Computed values

[r2SCAN] Tc7OsN4 (R3m): formation energy = -0.13 eV per atom
[r2SCAN] Zr6CN5 (P-31m): shear modulus = 151 GPa, Young's modulus = 378 GPa
[r2SCAN with independent particles and HSE06's gap, at long wavelengths] ZnAs2 (P21/c): long-wave birefringence by independent particles = 0.242, long-wave refractive index by independent particles = 3.28
[r2SCAN+rVV10] c-BAs, temperature: 300: lattice thermal conductivity along c at 300 K by the Boltzmann equation in r2SCAN = 1424.94 W/(m K), rise in the lattice thermal conductivity in r2SCAN with dispersion forces at 300 K with one isotope of each element = 17.3 %; vs experiment: thermal conductivity 1300 W/(m K) (zincblende, single crystal, 298 K)